Calculated properties

TASK predicts that SrZn2O3 (Immm) has a calculated excess of the least direct gap over the band gap in TASK of 0.71 eV.

TASK gives BeGeAsP (Cc) a calculated excess of the least direct gap over the band gap in TASK of 0.51 eV.